Simulation summary

NiMnF8 (P-421m), element: Li; r²SCAN+rVV10; avg. E_bind per interstitial Li atom: 6.27 eV; average Li insertion potential vs. Li metal: 6.27 V; volume expansion upon Li insertion: 7.4 %; lithium uptake in atoms per formula unit: 1; energy above competing phases after full Li insertion: 65 meV atom⁻¹
BaAc₂GeSe₂ (Pmma, #51); r²SCAN+rVV10; average volume per atom: 34.0 A^3/atom
HgIn₂GeP₄ (P4̄2m, #111); PBEsol; net spin moment: 0.00 Bohr magnetons per atom
Li4Mg2GeSi3Te4S8 (P1); r²SCANh; calculated minimum vertical gap between the valence and conduction bands: 2.76 eV; calculated band-gap energy (incl. SOC): 2.58 eV; crystallographic density Dx: 3.13 g/cc; energy above the lowest-energy combination of other phases: 60 meV atom⁻¹